Simulation summary

GGA-PBEsol predicts that rhombohedral ordered Mg0.6Cd0.4O [R-3m, rhombohedral] (in the unit cell of Mg3Zn2O5) has a mean NN distance of 2.076 angstrom and a mean distance d_avg of the 6 nearest atoms from the Cd site of 2.246 angstrom. GGA-PBEsol predicts that rhombohedral Co1 Mn1 [R-3m, rhombohedral] (in the unit cell of CoAl) has a mean NN distance of 2.466 angstrom and a mean distance d_avg of the 12 nearest atoms from the Mn site of 2.574 angstrom. GGA-PBEsol gives trigonal ordered Ge0.625Si0.375 [P3m1, trigonal] (ε = -3.6% along [0001], all other strain components zero) a mean NN distance of 2.369 angstrom, a shortest Ge–neighbor distance in the first coordination shell of 2.347 angstrom and a longest Ge–neighbour distance in the first coordination sphere of 2.421 angstrom. GGA-PBEsol gives TbYNi4 [F-43m] (+2% biaxial strain in the (001) plane, other dimensions held) a mean NN distance of 2.653 angstrom, a shortest Tb–neighbor distance in the first coordination shell of 2.932 angstrom and a longest Tb–neighbour distance in the first coordination sphere of 3.094 angstrom. GGA-PBEsol gives tetragonal Ag1 Cl1 [I4_1/amd, tetragonal] (remark: doubtful) a mean NN distance of 2.347 angstrom, a length of lattice vector c of 9.561 angstrom and a mean distance d_avg of the 2 nearest atoms from the Ag site of 2.347 angstrom. GGA-PBE gives orthorhombic Si4 Ta2 Ti1 Zr1 [Pmm2, orthorhombic] (ε = +1.5% along [010], all other strain components zero) a mean NN distance of 2.658 angstrom, a shortest Zr–neighbor distance in the first coordination shell of 2.703 angstrom and a longest Zr–neighbour distance in the first coordination sphere of 3.137 angstrom. GGA-PBE predicts that Ga1 P1 (in the unit cell of InP) has a mean NN distance of 2.580 angstrom and a mean distance d_avg of the 4 nearest atoms from the Ga site of 2.580 angstrom. GGA-PBEsol predicts that a 2D form of Hf2 S6 Sn1 has a mean NN distance of 2.514 angstrom, a vertical height h between the lowest and highest atoms of 3.116 angstrom, an a-axis lattice constant of 3.608 angstrom, a cell length b of 18.91 angstrom and a mean distance d_avg of the 6 nearest atoms from the Sn site of 2.572 angstrom. GGA-PBE predicts that a 2D form of Te2 V1 (in-plane uniaxial ε = +2.25%, ⊥ shortest lattice translation, other dimensions kept constant) has a mean NN distance of 2.710 angstrom, a vertical height h between the lowest and highest atoms of 3.433 angstrom, a shortest Te–neighbor distance in the first coordination shell of 2.710 angstrom and a longest Te–neighbour distance in the first coordination sphere of 2.727 angstrom. GGA-PBEsol gives a 2D form of Hf1 Se2 Te2 Zr1 a mean NN distance of 2.720 angstrom, a vertical height h between the lowest and highest atoms of 3.364 angstrom, an a-axis lattice constant of 3.807 angstrom, a cell length b of 6.588 angstrom and a mean distance d_avg of the 6 nearest atoms from the Hf site of 2.758 angstrom. GGA-PBEsol gives trigonal ordered Cd0.5Hg0.5S [P3m1, trigonal] (ε = +2% along [11-20], all other strain components zero) a mean NN distance of 2.551 angstrom, a shortest S–neighbor distance in the first coordination shell of 2.545 angstrom and a longest S–neighbour distance in the first coordination sphere of 2.569 angstrom. GGA-PBE predicts that delta′-LiAl3 [Pm-3m] (+4.5% shear strain between [001] and [110]) has a mean NN distance of 2.804 angstrom, a shortest Al–neighbor distance in the first coordination shell of 2.804 angstrom and a longest Al–neighbour distance in the first coordination sphere of 2.895 angstrom.